Calculations on orthorhombic Ge2N2O in Cmc21 with PBEsol (remark: doubtful: it includes the strain energy of another functional's geometry) yield a formation energy per atom of -0.59 eV/atom.

Calculations on Li(Zn) in B1 zinc monoxide (site fraction 1/16) with WC yield a computed largest gap near E_F of 1.263 eV and a computed E_gap (HOMO-LUMO) of 0.000 eV. As measured, undoped ZnO (hexagonal) has a band gap of 3.2 eV (300 K, direct).

With PBE, we obtain for Mn(Ag) in hexagonal Li2AgP in P63/mmc (site fraction 1/6) (remark: doubtful: it includes the strain energy of another functional's geometry) a substitution energy E_sub of 0.41 eV.

With HSE06, we obtain for Ta(Mg)^0 in tetragonal MgTaNbO6 in P-421m (36-atom supercell) a computed largest gap near E_F of 2.868 eV, a computed E_gap (HOMO-LUMO) of 0.000 eV and a maximum spin magnetic moment on a single atom of 0.474 μB.